Computed values

formula, space group, theory, result
V₂CrPt₉, "P4/mmm, No. 123", r2SCAN+SOC, magnetic anisotropy constant -0.55 MJ/m³; magnetic anisotropy energy -0.20 meV per magnetic atom
V2SeS3, C2/m, r2SCAN+SOC, magnetic anisotropy constant 0.18 MJ/m³; magnetic anisotropy energy 0.065 meV per magnetic atom; magnetic anisotropy field 2.2 T; magnetic hardness parameter 2.26; bound on the energy product 9 kJ/m³